DFT results

When the reaction HfI4 → HfI3* + I* on bare cubic TaN(100), distorted (1.54 nm² cell, gas at 10 Pa) is calculated with transition-state theory on optB88-vdW//r2SCAN+rVV10 (remark: r2SCAN+rVV10 missed its lab check on sticking probabilities; a structure isn't fully relaxed; its electronic state is in doubt; the ideal slab's distortion is peculiar to this cell; the product can fall back, so it assumes a further step that takes 1 s; the product is barely a minimum), the log10 of net reaction events per site per second at 150 °C, disregarding competing reactions is -7.0, the log10 of net reaction events per site per second at 250 °C, disregarding competing reactions is -5.5, the log10 of net reaction events per site per second at 350 °C, disregarding competing reactions is -4.5 and the log10 of net reaction events per site per second at 450 °C, disregarding competing reactions is -3.8.
We ran HSE06 on r2SCAN geometries on a Ga atom (bonded to 4 O at 1.85 to 1.91 Å) in amorphous phase of In-Ga-Zn-O with 5:1:3 cation stoichiometry (defect-free, quenched sample 2) (remark: such values missed their lab check; a learned potential made the glass) and found that its ⁷¹Ga NMR quadrupolar coupling parameter C_Q is -12.5 MHz.
When the gas-phase dissociative ionization e⁻ + pyridazine → C4H3N2⁺ (SMILES [c]1ccnnc1) + H + 2 e⁻ is calculated with ωB97M-V//ωB97X-D3(BJ) (remark: spin-contaminated), the thermochemical onset at 0 K is 13.29 eV.
When the third intermediate in the aqueous cleavage of the Si-N bond of Si(NH2)3-NHSiF3 (a cluster model of silicon nitride) by water (helped by H3PO4) (3 further explicit waters, etchant at 1 mol/L, associative path; at this point: adduct) is calculated with ωB97M-V/SMD//B3LYP-D4, the Wiberg bond index of the Si–N bond to the leaving group is 0.66, the IAO charge on the central Si atom is 1.76 e, the leaving-nitrogen IAO charge is -1.25 e and the WBI(Si–O, new bond) is 0.72.
We ran transition-state theory on rev-vdW-DF2//r2SCAN+rVV10 on the reaction Mo(MeCp)(CO)2(NO) → O* + C8H7MoNO2* (Mo(MeCp)(CO)2(NO) = dicarbonyl(methylcyclopentadienyl)(nitrosyl)molybdenum) at a full inhibitor layer of aniline (bound by aniline → C6H6N* + ½ H2; 2.0 per nm²), less one molecule per cell, on clean (110) facet of W (1.48 nm² cell, gas at 10 Pa) (remark: not checked against measurements; with estimated vibrations) and found that its Arrhenius activation energy of the reaction from the adsorbed state at 250 °C is 0.57 eV, its log10 of the first-order rate constant for reaction of the adsorbed species, in s⁻¹, at 250 °C is 7.6, its decadic logarithm of the reverse reaction rate constant, k in s⁻¹, at 250 °C is -18.9 and its log10 of the reactive sticking probability at 250 °C is 0.0.
When the gas-phase reaction ZrCp(NH2)3 → ZrCp(NH2)2 + NH2 is calculated with r2SCAN-D4//PBE0-D3(BJ) (remark: not checked against measurements), the BDE_298 is 379.1 kJ/mol.
When the reaction Al(HCOO)* + F* + HCOOH(g) → Al(HCOO)2* + HF(g) at a top Al atom (originally bonded to 3 O and 3 F) on fluorinated (0001)-oriented alpha-phase Al<sub>2</sub>O<sub>3</sub>, fluorine areal density 15.3×10¹⁴ cm⁻² (1.37 nm² cell) is calculated with RPBE//r2SCAN+rVV10 (remark: not checked against measurements), the energy of reaction for ligand uptake is 1.15 eV.
When AlH<sub>2</sub>(OSiH<sub>3</sub>) → AlH<sub>2</sub> + SiH<sub>3</sub>O (gas phase) is calculated with CCSD(T)//ωB97X-D3(BJ) (remark: not checked against measurements), the ΔE<sub>diss</sub>(0 K) is 5.92 eV.